DFT results

[r2SCAN with spin–orbit coupling] orthorhombic Ag1 In2 Sb1 Te2 (Cmc21) (remark: The undoped crystal's own electrons and holes change the coefficient by 10 μV/K or more up to 10¹⁸ per cm³ at 300 K, up to 10¹⁹ at 600 K and up to 10²⁰ at 900 K, and the second set's often at heavier doping and lower temperature too. Those values, of which some even have their sign reversed, hang on the gap, and on giving electrons and holes the same relaxation time. r2SCAN usually makes a gap too narrow. HSE06 gives these bands a gap of 0.35 eV): intrinsic a-axis conductivity normalised by the relaxation time τ at 300 K = 0.017 ×10¹⁸ per Ω m s, intrinsic a-axis conductivity normalised by the relaxation time τ at 600 K = 0.26 ×10¹⁸ per Ω m s, intrinsic a-axis conductivity normalised by the relaxation time τ at 900 K = 0.73 ×10¹⁸ per Ω m s, relaxation-time-normalized electrical conductivity of the undoped crystal parallel to the b axis at 300 K = 0.034 ×10¹⁸ per Ω m s, relaxation-time-normalized electrical conductivity of the undoped crystal parallel to the b axis at 600 K = 0.49 ×10¹⁸ per Ω m s, relaxation-time-normalized electrical conductivity of the undoped crystal parallel to the b axis at 900 K = 1.4 ×10¹⁸ per Ω m s
[r2SCAN with spin–orbit coupling] hexagonal B2 Ir3 Lu1 (P6/mmm) (remark: The undoped crystal's own electrons and holes change the coefficient by 10 μV/K or more up to 10²¹ per cm³ at 300 K, up to 10²¹ at 600 K and up to 10²¹ at 900 K, and the second set's often at heavier doping and lower temperature too. Those values, of which some even have their sign reversed, hang on the overlap, and on giving electrons and holes the same relaxation time. r2SCAN can close a real gap): σ/τ (undoped, 300 K) = 330 ×10¹⁸ per Ω m s, σ/τ (undoped, 600 K) = 340 ×10¹⁸ per Ω m s, σ/τ (undoped, 900 K) = 340 ×10¹⁸ per Ω m s
[r2SCAN with spin–orbit coupling] orthorhombic ordered W0.5Mo0.5Se2 (Cmm2) (remark: The undoped crystal's own electrons and holes change the coefficient by 10 μV/K or more up to 10¹⁸ per cm³ at 900 K, and the second set's often at heavier doping and lower temperature too. Those values hang on the gap, and on giving electrons and holes the same relaxation time. r2SCAN usually makes a gap too narrow. HSE06 gives these bands a gap of 1.43 eV): intrinsic a-axis conductivity normalised by the relaxation time τ at 600 K = 0.00024 ×10¹⁸ per Ω m s, intrinsic a-axis conductivity normalised by the relaxation time τ at 900 K = 0.015 ×10¹⁸ per Ω m s, relaxation-time-normalized electrical conductivity of the undoped crystal parallel to the b axis at 600 K = 0.00023 ×10¹⁸ per Ω m s, relaxation-time-normalized electrical conductivity of the undoped crystal parallel to the b axis at 900 K = 0.013 ×10¹⁸ per Ω m s, ratio of c-axis electrical conductivity to relaxation time at 600 K without doping = 0.00021 ×10¹⁸ per Ω m s, ratio of c-axis electrical conductivity to relaxation time at 900 K without doping = 0.015 ×10¹⁸ per Ω m s
[r2SCAN with spin–orbit coupling] Ba3Si4P6 (P21/m) (remark: The undoped crystal's own electrons and holes change the coefficient by 10 μV/K or more up to 10¹⁹ per cm³ at 900 K, and the second set's often at heavier doping and lower temperature too. Those values hang on the gap, and on giving electrons and holes the same relaxation time. r2SCAN usually makes a gap too narrow. HSE06 gives these bands a gap of 1.08 eV): ratio of electrical conductivity to relaxation time along the highest-conductivity axis at 600 K without doping = 0.0096 ×10¹⁸ per Ω m s, ratio of electrical conductivity to relaxation time along the highest-conductivity axis at 900 K without doping = 0.18 ×10¹⁸ per Ω m s, undoped σ/τ along the second-best conducting axis at 600 K = 0.0033 ×10¹⁸ per Ω m s, undoped σ/τ along the second-best conducting axis at 900 K = 0.059 ×10¹⁸ per Ω m s, undoped σ/τ along the least conducting axis at 600 K = 0.0030 ×10¹⁸ per Ω m s, undoped σ/τ along the least conducting axis at 900 K = 0.041 ×10¹⁸ per Ω m s
[r2SCAN with spin–orbit coupling] monoclinic Al2 Ge4 Sr3 (C2/m) (remark: The undoped crystal's own electrons and holes change the coefficient by 10 μV/K or more up to 10¹⁹ per cm³ at 300 K, up to 10²⁰ at 600 K and up to 10²⁰ at 900 K, and the second set's often at heavier doping and lower temperature too. Those values, of which some even have their sign reversed, hang on the overlap, and on giving electrons and holes the same relaxation time. r2SCAN can close a real gap. HSE06 gives these bands no gap): σ/τ (undoped, 300 K) = 4.4 ×10¹⁸ per Ω m s, σ/τ (undoped, 600 K) = 6.7 ×10¹⁸ per Ω m s, σ/τ (undoped, 900 K) = 10 ×10¹⁸ per Ω m s
[r2SCAN with spin–orbit coupling] Ruddlesden-Popper Ba2ZrS4 (remark: The undoped crystal's own electrons and holes change the coefficient by 10 μV/K or more up to 10¹⁹ per cm³ at 900 K, and the second set's often at heavier doping and lower temperature too. Those values, of which some even have their sign reversed, hang on the gap, and on giving electrons and holes the same relaxation time. r2SCAN usually makes a gap too narrow. HSE06 gives these bands a gap of 1.35 eV): σ/τ (undoped, 600 K) = 0.0023 ×10¹⁸ per Ω m s, σ/τ (undoped, 900 K) = 0.075 ×10¹⁸ per Ω m s
[r2SCAN with spin–orbit coupling] Pt3In2 (P63/mmc) (remark: The undoped crystal's own electrons and holes change the coefficient by 10 μV/K or more up to 10²¹ per cm³ at 300 K, up to 10²¹ at 600 K and up to 10²¹ at 900 K, and the second set's often at heavier doping and lower temperature too. Those values, of which some even have their sign reversed, hang on the overlap, and on giving electrons and holes the same relaxation time): intrinsic a-axis conductivity normalised by the relaxation time τ at 300 K = 94 ×10¹⁸ per Ω m s, intrinsic a-axis conductivity normalised by the relaxation time τ at 600 K = 100 ×10¹⁸ per Ω m s, intrinsic a-axis conductivity normalised by the relaxation time τ at 900 K = 110 ×10¹⁸ per Ω m s, ratio of c-axis electrical conductivity to relaxation time at 300 K without doping = 130 ×10¹⁸ per Ω m s, ratio of c-axis electrical conductivity to relaxation time at 600 K without doping = 140 ×10¹⁸ per Ω m s, ratio of c-axis electrical conductivity to relaxation time at 900 K without doping = 160 ×10¹⁸ per Ω m s
[r2SCAN with spin–orbit coupling] hexagonal Mg2 Pt1 Si1 (P63/mmc) (remark: The undoped crystal's own electrons and holes change the coefficient by 10 μV/K or more up to 10²¹ per cm³ at 300 K, up to 10²¹ at 600 K and up to 10²¹ at 900 K, and the second set's often at heavier doping and lower temperature too. Those values hang on the overlap, and on giving electrons and holes the same relaxation time. HSE06 gives these bands no gap): σ/τ (undoped, 300 K) = 380 ×10¹⁸ per Ω m s, σ/τ (undoped, 600 K) = 380 ×10¹⁸ per Ω m s, σ/τ (undoped, 900 K) = 380 ×10¹⁸ per Ω m s
[r2SCAN with spin–orbit coupling] orthorhombic Nb1 Ni1 Te5 (Cmcm) (remark: The undoped crystal's own electrons and holes change the coefficient by 10 μV/K or more up to 10²¹ per cm³ at 300 K, up to 10²¹ at 600 K and up to 10²¹ at 900 K, and the second set's often at heavier doping and lower temperature too. Those values, of which some even have their sign reversed, hang on the overlap, and on giving electrons and holes the same relaxation time. r2SCAN can close a real gap. HSE06 gives these bands no gap): σ/τ (undoped, 300 K) = 140 ×10¹⁸ per Ω m s, σ/τ (undoped, 600 K) = 140 ×10¹⁸ per Ω m s, σ/τ (undoped, 900 K) = 140 ×10¹⁸ per Ω m s
[r2SCAN with spin–orbit coupling] orthorhombic ordered Hg0.5Cd0.5Te (Pmn21) (remark: The undoped crystal's own electrons and holes change the coefficient by 10 μV/K or more up to 10¹⁸ per cm³ at 300 K, up to 10¹⁹ at 600 K and up to 10²⁰ at 900 K, and the second set's often at heavier doping and lower temperature too. Those values, of which some even have their sign reversed, hang on the gap, and on giving electrons and holes the same relaxation time. r2SCAN usually makes a gap too narrow. HSE06 gives these bands a gap of 0.45 eV): intrinsic a-axis conductivity normalised by the relaxation time τ at 300 K = 0.096 ×10¹⁸ per Ω m s, intrinsic a-axis conductivity normalised by the relaxation time τ at 600 K = 0.60 ×10¹⁸ per Ω m s, intrinsic a-axis conductivity normalised by the relaxation time τ at 900 K = 1.4 ×10¹⁸ per Ω m s, relaxation-time-normalized electrical conductivity of the undoped crystal parallel to the b axis at 300 K = 0.083 ×10¹⁸ per Ω m s, relaxation-time-normalized electrical conductivity of the undoped crystal parallel to the b axis at 600 K = 0.53 ×10¹⁸ per Ω m s, relaxation-time-normalized electrical conductivity of the undoped crystal parallel to the b axis at 900 K = 1.2 ×10¹⁸ per Ω m s
[r2SCAN with spin–orbit coupling] ScInSe2 (R3m) (remark: The undoped crystal's own electrons and holes change the coefficient by 10 μV/K or more up to 10¹⁹ per cm³ at 300 K, up to 10¹⁹ at 600 K and up to 10²⁰ at 900 K, and the second set's often at heavier doping and lower temperature too. Those values, of which some even have their sign reversed, hang on the gap, and on giving electrons and holes the same relaxation time. r2SCAN usually makes a gap too narrow. HSE06 gives these bands a gap of 0.36 eV): intrinsic a-axis conductivity normalised by the relaxation time τ at 300 K = 0.36 ×10¹⁸ per Ω m s, intrinsic a-axis conductivity normalised by the relaxation time τ at 600 K = 1.7 ×10¹⁸ per Ω m s, intrinsic a-axis conductivity normalised by the relaxation time τ at 900 K = 3.6 ×10¹⁸ per Ω m s, ratio of c-axis electrical conductivity to relaxation time at 300 K without doping = 0.95 ×10¹⁸ per Ω m s, ratio of c-axis electrical conductivity to relaxation time at 600 K without doping = 4.2 ×10¹⁸ per Ω m s, ratio of c-axis electrical conductivity to relaxation time at 900 K without doping = 8.5 ×10¹⁸ per Ω m s
[r2SCAN with spin–orbit coupling] LaRh3Si2 (P6/mmm) (remark: The undoped crystal's own electrons and holes change the coefficient by 10 μV/K or more up to 10²¹ per cm³ at 300 K, up to 10²¹ at 600 K and up to 10²¹ at 900 K, and the second set's often at heavier doping and lower temperature too. Those values, of which some even have their sign reversed, hang on the overlap, and on giving electrons and holes the same relaxation time): σ/τ (undoped, 300 K) = 460 ×10¹⁸ per Ω m s, σ/τ (undoped, 600 K) = 470 ×10¹⁸ per Ω m s, σ/τ (undoped, 900 K) = 470 ×10¹⁸ per Ω m s